DFT results

InAlPSb in Pmm2, no. 25; revPBE+D3(BJ); V/N: 26.5 Å^3/atom
delafossite copper indium oxide in R3̄m, no. 166, +2% biaxial (0001) strain at constant perpendicular cell length; revPBE; ΔE vs. the undeformed cell: 7.482 meV per atom; mean in-plane stress σ_∥ (positive = tensile): 3.808 GPa
TiSnS₃Se in P3m1, no. 156, (0001)-plane biaxial strain: -4.5%; PBEsol0 (remark: doubtful: the run may have ended in a false, metastable or unconverged electronic or spin state); calculated band gap: 0.00 eV
Sc₂BN₃ in P4/mmm, no. 123; PBEsol; V/N: 10.1 Å^3/atom